DFT results

DFT (PBEsol) gives SrScP in P4/nmm a density of electronic states g(E) within roughly 0.2 eV on either side of the Fermi level of 0.814 states/eV per atom, a shear modulus (VRH average) of 22.34 GPa, an E_Hill of 52.85 GPa, a C11 of 89.65 GPa, a C12 of 15.82 GPa and a C13 of 10.45 GPa.
DFT (PBEsol) predicts that the (110) face of Cu3GeO4 in Pmn21 (film thickness 8.3 Å) has a net spin moment of 0.06 μB per atom.